triclinic ordered Mg0.5Zn0.5S0.75Se0.25 [P1] (P1 order with 67% unlike pairs) was studied in DFT (r2SCAN), where its energy relative to the Cm ordering with 58% unlike pairs equals 11.22 meV per atom.
Within vdW-DF-C09, monoclinic ordered SnSe1.25S0.75 [Cm] (Cm order with 50% unlike pairs) (remark: doubtful: it includes the strain energy of another functional's geometry) is found to have an energy relative to the Cm ordering with 58% unlike pairs of -0.796 meV per atom.